Computed values

monoclinic LuO6ScY2 (space group P2_1/c) was studied in GGA-PBEsol, where its arithmetic mean of the Voigt and Reuss shear moduli equals 80.59 GPa, its E_VRH equals 208.4 GPa, its Hill-averaged Poisson ratio equals 0.293, its aggregate compressional wave velocity VP equals 6.525 km/s and its vt (polycrystal) equals 3.530 km/s. Within SevenNet-0 (machine-learned potential), BaCuCrTeS2 (space group P21/m) is found to have an arithmetic mean of the Voigt and Reuss shear moduli of 18.20 GPa, an E_VRH of 48.47 GPa, a Γ-point frequency of the computational cell's topmost phonon branch of 263.4 cm⁻¹, a mixing enthalpy with respect to P21/m BaCuCrTe3 and P21/m BaCuCrS3 of 40.71 meV per atom, a Hill-averaged Poisson ratio of 0.331 and an aggregate compressional wave velocity VP of 3.749 km/s. Within GGA-PBEsol, orthorhombic Ag2AsIn4PTe4 (space group C222) (remark: doubtful: it relaxed to a cell whose proportions differ from the given one's by over 8%) is found to have an arithmetic mean of the Voigt and Reuss shear moduli of 17.35 GPa, an E_VRH of 46.59 GPa, a Γ-point frequency of the computational cell's topmost phonon branch of 288.5 cm⁻¹, a mixing enthalpy with respect to I-4m2 AgIn2AsTe2 and I-4m2 AgIn2PTe2 of -0.056 meV per atom, a Hill-averaged Poisson ratio of 0.343 and an aggregate compressional wave velocity VP of 3.537 km/s. Within EAM (force field), Co2PtNi9 (space group P-3m1) is found to have an arithmetic mean of the Voigt and Reuss shear moduli of 77.46 GPa, an E_VRH of 204.8 GPa, a Γ-point frequency of the computational cell's topmost phonon branch of 314.2 cm⁻¹, a mixing enthalpy with respect to Pm-3m PtNi3 and Pm-3m CoNi3 of -3.346 meV per atom, a Hill-averaged Poisson ratio of 0.322 and an aggregate compressional wave velocity VP of 5.294 km/s. Within PET-OMAD-S (machine-learned potential), tetragonal AlAuGa5La (space group P4mm) is found to have an arithmetic mean of the Voigt and Reuss shear moduli of 17.54 GPa, an E_VRH of 48.72 GPa, a Γ-point frequency of the computational cell's topmost phonon branch of 341.3 cm⁻¹, a mixing enthalpy with respect to P4/mmm LaAuGa6 and P4/mmm LaAuAl6 of 24.36 meV per atom and a Hill-averaged Poisson ratio of 0.389. Ni2Nb4S8Te3Se (space group P1) was studied in rVV10, where its arithmetic mean of the Voigt and Reuss shear moduli equals 17.51 GPa, its E_VRH equals 45.62 GPa, its Γ-point frequency of the computational cell's topmost phonon branch equals 356.3 cm⁻¹, its mixing enthalpy with respect to C2/m NiNb2S4Se2 and C2/m NiNb2S4Te2 equals 0.470 meV per atom and its Hill-averaged Poisson ratio equals 0.303. hexagonal C2GeInMo4 (space group P-6m2) was studied in PET-OMat-S (machine-learned potential), where its arithmetic mean of the Voigt and Reuss shear moduli equals 80.56 GPa, its E_VRH equals 209.9 GPa, its C11 equals 251.5 GPa, its C12 equals 109.8 GPa, its C13 equals 145.8 GPa and its C33 equals 311.9 GPa. rhombohedral Al7Nb6 (space group R-3m) was studied in SevenNet-l3i5 (machine-learned potential), where its arithmetic mean of the Voigt and Reuss shear moduli equals 56.65 GPa, its E_VRH equals 151.4 GPa, its C11 equals 239.7 GPa, its C12 equals 119.6 GPa, its C13 equals 101.9 GPa and its C33 equals 265.4 GPa.